DFT results

optB88-vdW//rev-vdW-DF2 run on CH₂CCHC(CH₂)O/NiAl(100) (Al-terminated) (remark: the same calculation in rev-vdW-DF2 missed its lab check) finished: formation energy (against CH4(g), H2O(g) and H2(g)) = 2.87 eV